First-principles data

Crystal & System & Functional & Remark & Et − EV (-1/-2, ML MoS₂) [eV] \\
\hline
V_S–H complex near the a-SiO₂/1L-MoS₂ interface & 1.5 Å into the monolayer MoS2 from interface 1 & HSE06+D3(BJ) & one site in one model; one charge is only metastable; this method missed its lab check & 2.49 \\